Simulation summary

At the PBE0 level, a neutral Cd-on-Zn antisite (site 5 of 5) in MgCd2Zn5O8 (Pm) (32-atom cell) shows a calculated widest DOS gap near the Fermi level EF of 2.462 eV and a calculated HOMO-LUMO energy gap ΔEHL of 2.462 eV.

According to hybrid DFT (HSE06), a neutral P vacancy in LaVNiP2 (I-4m2) (25-atom cell, from the pure elements) (remark: doubtful: it includes the strain energy of another functional's geometry) has an E_form of 3.52 eV.